pristine p(2×2)-reconstructed Si(100) with buckled dimers, surface Si atom (bonded to 3 Si, and to Sn of the adsorbate; 0.3 Å below the adsorbate-free surface's top heavy atom) beside reacted SnCl4 (split into Cl2Sn (on Si) and 2 × Cl (on Si)), adsorption density 0.85 nm⁻² / HSE06 ΔSCF on r2SCAN+rVV10 geometries (remark: its lab check passed, but had no case like this; other products may be lower) / Si 2p3/2 binding energy (referenced to the vacuum level of the adsorbate-free surface, calibrated to one measured line) 104.47 eV / ΔBE(Si 2p3/2) vs. the substrate peak 0.17 eV